Computed values

F6 K2 Ti1 (P-3m1), +4.5% shear, axes [11-20] and [1-100]
functional: PBEsol
computed band gap: 4.99 eV

As4 Ga5 P1 (R3m)
functional: HSE03
computed band gap: 1.39 eV
measured: GaP0.2As0.8 (alloy, F-43m): band gap = 1.65 eV (300 K, direct, electroreflectance)

Li2 Nb1 O6 Ta1 (Fm-3m), pressurized to 2.5 GPa
functional: HSE06@PBE
computed band gap: 3.90 eV

Re1 S4 V1, two-dimensional crystal, +3% uniaxial strain along the shortest lattice vector
functional: PBE
computed band gap: 0.91 eV

Co1 Ge2 Ni3 Si2 (Pm), +2.25% shear, axes [001] and [010]
functional: AM05
computed band gap: 0.00 eV

Au2 Bi1 Co1 In1 (P3m1), at the lattice parameters of CoAu2InSb
functional: PBE
computed band gap: 0.00 eV

Ba1 O2 S1 Ti1 (P4/mmm), at the lattice parameters of PbTiO2S
functional: PBE
computed band gap: 0.55 eV

Al1 Ga2 In1 O6 (R3), ε = -2.25% along [1-100], all other strain components zero
functional: HSE06@PBE
computed band gap: 4.83 eV

In2SeS (Pmn21), +0.8% biaxial strain in the (001) plane
functional: HSE06@PBE
computed band gap: 1.94 eV

gamma-Li2BeSiO4, -1% isotropic strain within the (001) plane
functional: PBE0@PBE
computed band gap: 8.44 eV

C14 Ge1 Si1 (Imm2)
functional: HSE06@PBE
computed band gap: 2.54 eV

C3 Si2 Ti1 (P6_3mc)
functional: GW (G0W0 from PBE)
computed band gap: 1.74 eV

Cd1 Se6 Sn5 (Cmm2)
functional: r2SCAN
remark: doubtful: so small a gap may close between the k-points
computed band gap: 0.06 eV

Ga2 In6 S3 Se5 (P3m1), +3% uniaxial strain parallel to [1-100]
functional: GLLB-SC
computed band gap: 0.82 eV

H1 Li1 O1 (P4/nmm), -0.75% uniaxial strain parallel to [100]
functional: GW (G0W0 from PBE)
computed band gap: 7.50 eV

Al2 Ir1 (I4/mcm), at the lattice parameters of Al2Cu
functional: PBEsol
computed band gap: 0.00 eV